Calculated properties

CrVP2 (Imm2, #44)
functional: CHGNet 0.3.0 (machine-learned potential)
remark: doubtful: it relaxed to a cell whose proportions differ from the given one's by over 8%
V/N: 13 Å^3/atom

MgPbO2 (P4/nmm, #129), (100) face, 8.0-Å-thick slab
functional: vdW-DF-cx
ionization potential (IP): 4.5 eV

ThCo2As2, (100) film, thickness: approx. 8 Å, indexing: ordered cell, substitution: Ru for outermost Co
functional: r2SCAN meta-GGA
remark: doubtful
work function Φ: 3.9 eV

Al2NP (P3m1, #156), (11-20) face, 8.7-Å-thick slab
functional: HSE06 hybrid DFT
computed electronic band gap: 2.0 eV

InTe (R3m, #160), sheet, 2L
functional: vdW-DF
hole effective mass (harmonic mean over directions): 1.331 m0

SnTiSe4, sheet
functional: DFT (PBEsol)
work function Φ: 5.9 eV

CsK3Br4 (Im-3m, #229), S substitutional on Br, substitution level 1/16
functional: DFT (PBE)
computed largest gap near E_F: 2.922 eV
computed energy gap between occupied and unoccupied states: 0.389 eV

BaMgSi (P4/nmm, #129), (100) face, 11.5-Å-thick slab
functional: r²SCAN+rVV10
remark: doubtful: it includes the strain energy of another functional's geometry
surface formation energy: 1.0 J/m2

anti-NiAs-type NbN, (10-10) face, 10.3-Å-thick slab
functional: r²SCAN+rVV10
surface formation energy: 2.8 J/m2

AgAuIn2O4 (P-6m2, #187)
functional: MACE-MPA-0 (machine-learned potential)
single-crystal elastic constant C44: 19.56 GPa

PbGe (F-43m, #216), neutral vacancy on the Pb sublattice, Pb-rich limit, 32-atom supercell
functional: vdW-DF-C09
remark: doubtful: it includes the strain energy of another functional's geometry
defect formation enthalpy ΔH_f: 0.9 eV

InGaAl4N6 (Cm)
functional: r2SCAN meta-GGA
avg. distance from Ga to its 4 NNs: 1.966 angstrom
avg. distance from In to its 4 NNs: 2.113 angstrom